First-principles data

crystal & symmetry & case & method & substitution energy [eV] \\
\hline
D022 TaAl3 & I4/mmm & Sb substituting for Al (site 1 of 2), 1 in 27 & r²SCAN+SOC & 2.5 \\